Simulation summary

crystal & case & theory & remark & largest Δr(Co–C) upon adsorption [Å] & largest Δr(C–H) upon adsorption [Å] \\
\hline
CoCp2 adsorbed on bare Ir(111) & molecularly adsorbed at 0.98 per nm² & r²SCAN+rVV10 & partly dissociated, with a bond stretched by over 18% & 2.249 & 0.020 \\